Computed values

Q: What does rev-vdW-DF2 give for RuH(PF3)(a) → Ru(PF3)(a) + H(a) on the (110) face of CsCl-prototype RuSi terminated by both Ru and Si?
A: The Ru-H distance in the transition state (breaking bond) is 2.33 Å, the magnitude of the transition state's imaginary frequency (rigid slab) is 119 cm-1, the net Bader charge on the adsorbate in the transition state is -0.87 e and the zero-point correction to the forward barrier is -0.07 eV.

Task: estimate the rev-vdW-DF2 result for RuH* + H* → Ru* + H2* on an Al-terminated RuAl(100) slab (remark: the saddle is only one stage's, and another may be higher; DFT didn't follow the whole path).
Answer: Ru-H distance in the transition state (breaking bond) 1.68 Å, H-H distance in the transition state (forming bond) 1.25 Å, magnitude of the transition state's imaginary frequency (rigid slab) 740 cm-1, net Bader charge on the adsorbate in the transition state -1.87 e and zero-point correction to the forward barrier -0.05 eV